First-principles data

Q: What does r2SCAN+rVV10//rev-vdW-DF2 give for the decomposition of surface-bound CH3C(C)C to surface-bound CH2C(C)C and hydrogen adatom on Ni(111) (remark: the same calculation in rev-vdW-DF2 missed its lab check)?
A: The activation energy (E_a) relative to the adsorbed reactant state is 1.41 eV.

Q: What does LC-ωPBE-D3(BJ)/SMD//B3LYP-D4 give for aqueous-phase scission of the titanium–oxygen bond in Ti(OH)2F-OTi(OH)3 (a molecular model for TiO2) by H3PO4 (pathway with the entering group first bound to the metal, at 1 M etchant with 3 more explicit waters) (remark: this method missed its lab check; rough, as its top isn't a saddle; the metal has fewer neighbors than in many solids, so may react far more easily than its film; the metal may hold too few waters; ωB97M-V's barriers on metals are below measured ones; forms with a further bridge, which can be much lower, were left out)?
A: The Gibbs energy of activation at 25 °C taken as the largest increase from the reactants or any preceding minimum on or off the reaction path is 50.4 kJ mol⁻¹ and the log₁₀(k_TST/s⁻¹) per bond (25 °C, [etchant] = 1 M) is 4.0.

Task: estimate the r2SCAN+rVV10 with PBEsol's Born charges and ε∞ result for a (100) superlattice of anatase TiO2 and SnO2 (1 and 1 cation planes in turn, stress-free, space group Pmma, the ideal anatase cell's axes, single domain at 0 K and fixed strain) (remark: this method missed its lab check).
Answer: dielectric constant perpendicular to the layers from a finite difference between ±1 MV/cm 59.9, field-induced out-of-plane polarization at 1 MV/cm 5.22 μC cm⁻² and energy-storage density W at E = 1 MV/cm (E ⊥ layers) 2.47 J/cm³

Q: What does r2SCAN meta-GGA give for an Al atom dissolved interstitially in amorphous SrTiO3 (charge +3 e, most stable site in each amorphous cell, cell-averaged) (remark: a learned potential made the glass)?
A: The electrons lost by Al according to Bader charge analysis is 2.56 e and the total magnetic moment is 0 Bohr magnetons.

Task: estimate the r2SCAN+rVV10 result for (CH3)2AlCl adsorbed on unterminated Ru(10-10) (undissociated, 1.09 molecules/nm²) (remark: this method missed its lab check; counts from the monomer, though the vapour can be largely dimers; at best metastable, as a reacted form is lower in r2SCAN+rVV10).
Answer: adsorption energy (negative if bound) -3.09 eV

Q: What does PBE0-D3(BJ)/SMD//B3LYP-D4 give for the aqueous cleavage of the Si-O bond of Si(OH)3-OSi(OH)3 (a cluster model of SiO2) by acid hydrolysis with H3O⁺ (2 further explicit waters, etchant at 1 mol/L, associative path) (remark: this method missed its lab check; probably too high, as the hydronium must stay beside the bond)?
A: The ΔG(separated reactants → reactant complex) at 25 °C is 11.2 kJ mol⁻¹, the ΔG(INT) vs. separated reactants (adduct, 25 °C) is 81.9 kJ mol⁻¹, the Gibbs energy of the Si–O cleavage/H-transfer transition state TS2 at 25 °C relative to the reactants at infinite separation is 85.4 kJ mol⁻¹ and the ΔG of the product complex vs. separated reactants (25 °C) is 33.7 kJ mol⁻¹.

Task: estimate the PBE0-D3(BJ)//ωB97X-D3(BJ) result for dissociative electron ionisation of an isolated CH2BrI molecule into CHBrI⁺, atomic hydrogen and 2 outgoing electrons.
Answer: reaction threshold energy from thermochemistry at 0 K 11.90 eV

Task: estimate the HSE06-D3(BJ)//r2SCAN+rVV10 result for a full inhibitor layer of (dimethylamino)trimethylsilane (bound by SiMe3(NMe2) + H* → SiC3H9* + C2H7N) on Si(100)-(2×1), with one OH and one H on each dimer, and every OH on the same side of the row (1.18 nm² cell, 3.4 molecules per nm²) (remark: r2SCAN+rVV10 missed its lab check on layers' densities and losses).
Answer: mean reaction energy, ΔE_rxn, per molecule -0.99 eV and reaction energy for re-adsorption of the most weakly bound molecule -1.06 eV

Q: What does optB88-vdW//rev-vdW-DF2 give for the reaction SiHF3* → SiF3* + H* on Rh(211) (remark: not checked against measurements)?
A: The Δ_rE for separately adsorbed species is -1.38 eV.

Task: estimate the r2SCAN+rVV10 result for the reaction aniline → C6H6N* + H* (by C-H scission) on bare Co(0001) (0.84 nm² cell) (remark: this method missed its lab check on barriers).
Answer: transition-state energy relative to the adsorbed state 1.16 eV and ΔE‡ relative to the separated reactants -0.93 eV

Q: What does HSE06 hybrid DFT give for Cr incorporated on the Si sublattice in 3C-silicon carbide (ground-state structure at each charge state q) (remark: a charge isn't stable at this strain; not checked against measurements)?
A: The ε(+1/0) − E_VBM at +2% (001) biaxial strain, lowest-energy orientation is -0.060 eV.

Task: estimate the DFT (PBEsol) result for Mg-Ta co-doped wurtzite AlN with 16.7% Mg and 8.33% Ta on the cation sites (-3% biaxially strained (0001) film, disorder represented by a single Al36Mg8Ta4N48 SQS, concerted polarization flip through the flat-layered hexagonal structure) (remark: not checked against measurements).
Answer: energy barrier for polarization reversal 526.1 meV per formula unit, end-point energy difference of the switching path (final minus initial) at fixed dopant arrangement 6.1 meV per formula unit and spontaneous polarization P_s (half the switched charge along c) 141.9 μC cm⁻²

Q: What does DFT (PBEsol) give for interstitial O in a stack of amorphous Al2O3 between TaN(001) electrodes with 4.8 more O per nm² (3.3 Å inside the electrode from interface 1, 8.0×10¹³ per cm²) (remark: one site in one model; only its sign was checked against measurements)?
A: The ΔSBH for electrons (positive = increase in effective work function) is -0.01 eV.

Q: What does r2SCAN-D4/SMD//B3LYP-D4 give for the aqueous reaction of HF with Si(NHSiH3)(NH2)2–NHSiH3 (a molecular model of silicon nitride) to cleave the Si–N linkage (extra explicit waters: 3, etchant: 1 M, mechanism: associative) (remark: this method missed its lab check; probably overstates the barrier, as another protonated group would leave first; ωB97M-V's Si-N barriers are far below those from measured etch rates)?
A: The free energy of activation ΔG_act (25 °C, max. rise from reactants or any prior minimum) is 56.1 kJ mol⁻¹ and the log₁₀(k_TST/s⁻¹) per bond (25 °C, [etchant] = 1 M) is 3.0.

Task: estimate the DFT (PBEsol) result for an Al interstitial defect in zincblende indium phosphide (F-43m) (lowest-energy state along the hop path) (remark: the same calculation in r2SCAN missed its lab check).
Answer: one third of the trace of the isotropic elastic dipole tensor, Tr(P)/3, in the +3 charge state with the Fermi energy at the valence-band edge (positive if the defect expands the lattice) 10.2 eV

Task: estimate the r2SCAN+rVV10 result for HF on the bare TaC(100) surface (undissociated, 0.78 molecules/nm²) (remark: at best metastable, as a reacted form is lower in r2SCAN+rVV10).
Answer: distortion energy of the surface on adsorption 0.04 eV, adsorbate contribution to the deformation energy 0.08 eV, interaction term of the adsorption energy, with adsorbate and surface in their deformed geometries -0.66 eV, nonlocal dispersion component of E_ads -0.10 eV, ΔE_ZPE on adsorption 0.04 eV and highest-frequency harmonic mode of the adsorbate 2999 1/cm

Task: estimate the LC-ωPBE-D3(BJ)/SMD//B3LYP-D4 with no outer waters result for the reaction [Hg(H2O)6]²⁺ + C5H7O2⁻ ⇌ [Hg(C5H7O2)(H2O)]⁺ + 5 H2O in aqueous solution (ligand, in any protonation state: acetylacetonate) (remark: the same calculation in ωB97M-V/SMD missed its lab check; the method's mean absolute error on like measurements is 8.8 log units).
Answer: log10 of the complex formation constant at 25 °C 24.7

Q: What does r2SCAN meta-GGA give for O incorporated on the N sublattice paired with Ge incorporated on the Si sublattice in β-silicon nitride (P63/m) (charge state -1, at the N site with 3 Si neighbors at 1.73 Å)?
A: The Bader charge of one N atom 1.8 Å from the defect center is -2.15 e, the N Bader charge (mean of 2 atoms, 1.9 Å from defect centre) is -2.15 e, the Bader charge of one Si atom 2.8 Å from the defect center is 3.11 e, the Bader charge of one Si atom 2.9 Å from the defect center is 3.15 e, the Si Bader charge (mean of 3 atoms, 3.0 Å from defect centre) is 3.12 e and the Bader charge of one N atom 3.1 Å from the defect center is -2.33 e.

Task: estimate the r2SCAN meta-GGA result for an As monovacancy in zincblende aluminum arsenide (F-43m) (charge -1, atom: As with 4 Al at 2.44 to 2.48 Å, 4.0 Å from the defect) (remark: the vacancy's electrons may be shared out unevenly).
Answer: QTAIM atomic charge of As in the ground state -1.99 e and shift in the QTAIM atomic charge of As from its value in the defect-free crystal 0.00 e

Q: What does ωB97M-V/SMD//B3LYP-D4 give for Si–N bond cleavage by HF at Si(NH2)2-NH in the Si(NH2)2NH(SiH2NH)3 ring (silicon nitride cluster model) in aqueous solution (extra explicit waters: 3, etchant: 1 M, mechanism: associative) (remark: this method missed its lab check)?
A: The reactant complex (RC) electronic energy relative to infinitely separated reactants is -62.2 kJ mol⁻¹, the ΔE_elec of TS1 (Si-F formation) vs. separated reactants is -47.7 kJ mol⁻¹, the electronic energy of the first intermediate (adduct) relative to the separated reactants is -122.6 kJ mol⁻¹, the second-step (2 H transfers) transition-state electronic energy relative to the reactants at infinite separation is -53.3 kJ mol⁻¹, the ΔE_elec of INT2 (adduct) vs. separated reactants is -60.2 kJ mol⁻¹ and the electronic energy of TS3 (H transfer) relative to the separated reactants is -49.9 kJ mol⁻¹.

Q: What does RPBE//r2SCAN+rVV10 give for the reaction Ru(chd)(CO)3 → Ru(chd)(CO)2* + CO (neutral ligand's displacement; chd = 1,3-cyclohexadiene) on hydroxylated monoclinic HfO2(-111), with 2.3 terminal OH and 2.3 bridging OH per nm² (1.31 nm² cell) (remark: not checked against measurements)?
A: The ΔE_ads before reaction (negative if bound) is 0.51 eV, the reaction energy after desorption of the gaseous product, relative to the separated reactants is 1.80 eV, the reaction energy at the most stable site found, from separated reactants to separated products is 1.52 eV, the reaction energy ΔE, separated reactants → adsorbed products (before desorption) is 1.95 eV and the desorption energy of the gas-phase product is -0.15 eV.

Q: What does r2SCAN meta-GGA give for an In atom (bonded to 6 O at 2.09 to 2.32 Å) in amorphous In-Ga-Zn oxide (In:Ga:Zn = 1:3:2) (defect-free, quenched sample 3) (remark: such values missed their lab check, which had only other elements; a learned potential made the glass)?
A: The ¹¹⁵In C_Q is -143 MHz and the electric field gradient asymmetry parameter is 0.60.

Task: estimate the DFT (PBEsol) result for Au incorporated on the Co sublattice in CaF2-type cobalt disilicide (remark: not checked against measurements).
Answer: change in defect formation energy at -1.5% volumetric strain under hydrostatic deformation 218 meV, change in defect formation energy at +1.5% volumetric strain under hydrostatic deformation -210 meV, ΔE_f at -2% biaxial strain in the (001) plane 208 meV, ΔE_f at +2% biaxial strain in the (001) plane -244 meV, change in defect formation energy at -1% strain under uniaxial stress along [100] 32 meV and change in defect formation energy at +1% strain under uniaxial stress along [100] -36 meV

Task: estimate the r2SCAN meta-GGA result for an O atom (bonded to 2 In and 1 Ga; 2.73 Å from the defect) at an O vacancy holding one H (charge +1; as H on metal; the missing O was bonded to 1 In and 2 Ga; nearest metals Ga at 1.5 Å, Ga at 2.0 Å, In at 2.5 Å, In at 3.2 Å and Ga at 3.6 Å) in a-InGaZnO4 (cooling rate 3 K/ps) (remark: such values missed their lab check; a learned potential made the glass; includes a lasting rearrangement of the glass).
Answer: NQCC C_Q for ¹⁷O 5.27 MHz and electric field gradient asymmetry parameter 0.70

Q: What does r2SCAN molecular dynamics give for one impact of a neutral 15 eV Ar atom on rearranged form of amorphous SiO2 with F (incident along the normal, aimed at a point 0.1 Å from the highest Si atom, on a line that passes 0.89 Å from F 0.8 Å above the top and 0.10 Å from Si 0.4 Å below the top, slab at 0 K, depths below the host's highest atom, negative above it) (remark: one trajectory, not a mean; a learned potential made the glass)?
A: The distance from the projectile to the nearest atom at 1.3 fs is 3.26 Å, the distance from the projectile to the nearest atom at 8.9 fs is 2.64 Å, the distance from the projectile to the nearest atom at 16.7 fs is 2.07 Å, the distance from the projectile to the nearest atom at 25.5 fs is 1.80 Å, the distance from the projectile to the nearest atom at 39.3 fs is 2.06 Å and the distance from the projectile to the nearest atom at 65.9 fs is 2.42 Å.

Task: estimate the B2GP-PLYP-D3(BJ)//ωB97X-D3(BJ) result for the reaction ZnH(SiH3)(g) + e⁻ → ZnH⁺(g) + SiH3⁻(g) + e⁻ (remark: not checked against measurements).
Answer: reaction threshold energy from thermochemistry at 0 K 9.52 eV

Task: estimate the RPBE//rev-vdW-DF2 result for the fragmentation of surface-bound Al(Me-amd)I into AlI and Me-amd adsorbates on the aluminum/nickel-terminated (110) face of NiAl (Me-amd: N,N'-dimethylacetamidinate) (remark: only an estimate, as no saddle converged).
Answer: activation energy (E_a) relative to the adsorbed reactant state 0.71 eV

Q: What does transition-state theory on rev-vdW-DF2//r2SCAN+rVV10 give for the reaction [C2H5O]* + Mo(cht)(CO)3 → [C2H5O]Mo(cht)(CO)2* + CO (Mo(cht)(CO)3 = tricarbonyl(cycloheptatriene)molybdenum) at a full inhibitor layer of ethanol (bound by EtOH → C2H5O* + ½ H2; 5.9 per nm²), less one molecule per cell, on bare Mo(110) (1.54 nm² cell, gas at 10 Pa) (remark: not checked against measurements; from a constrained structure, not a true saddle; the reference layer relaxed to a lower form; the separated products may be too high; the top may be a constrained point on the way into the layer; with estimated vibrations)?
A: The log10 of the net rate per site in s⁻¹ at 150 °C, for this reaction in the absence of competing ones is -16.2, the log10 of the net rate per site in s⁻¹ at 250 °C, for this reaction in the absence of competing ones is -13.9 and the log10 of the net rate per site in s⁻¹ at 350 °C, for this reaction in the absence of competing ones is -12.3.

Q: What does r2SCAN+rVV10 give for the 180° domain wall on (010) in polar orthorhombic (Pca21) ZrO2 (-1% biaxial strain across the polar axis, wall with polar layers in register and the tetragonal pattern reversed (locally Pbca)) (remark: not checked against measurements)?
A: The domain wall formation energy (DWE) is -41.7 mJ/m², the wall-migration barrier for the entire wall advancing one step, each O staying in its own cation tetrahedron is 441.8 mJ/m², the critical electric field for barrier-free sideways motion of the whole domain boundary at 0 K, with no O leaving its cation tetrahedron is 24 MV/cm, the cross-wall polarization change (O staying in its cation tetrahedron) is 114.3 μC cm⁻² and the excess thickness due to the domain wall is -3 pm.

Q: What does ωB97M-V/SMD//B3LYP-D4 with no outer waters give for the aqueous species Ni(C6H4NO2)(H2O)4⁺ (octahedral, triplet, ligand bound by 1 carboxyl O and 1 ring N; ligand, in any protonation state: picolinate)?
A: The Ni charge in Knizia's intrinsic atomic orbital scheme is 1.38 e, the intrinsic atomic orbital charge on the picolinate ligand is -0.74 e, the ⟨q_IAO⟩ of the H₂O ligands is 0.09 e, the IAO charge on the most positive H is 0.434 e and the Ni atomic spin density is 1.76.

Task: estimate the DFT (PBEsol) result for F atom adsorption on the (111) surface of Cu (copper) (Fm-3m) (unreconstructed vicinal (332), close-packed B-type steps (triangular microfacet), terrace width 11.7 Å, one F per 7.6 Å of step length, F at a step site bound to 2 step-edge Cu).
Answer: Δz above the unrelaxed step-edge atoms 1.27 Å, lateral offset from the unrelaxed step edge toward the lower terrace 0.54 Å and nearest F–Cu separation 1.94 Å

Task: estimate the r2SCAN+rVV10//rev-vdW-DF2 result for the (201) surface plane of CoSi (cobalt monosilicide) (P213) (outer planes as cut: Si/Si/Si/Si at depths of 0.0/0.3/0.6/0.9 Å) (remark: not checked against measurements).
Answer: surface formation energy (at mid-range chemical potentials) 2.66 J m⁻²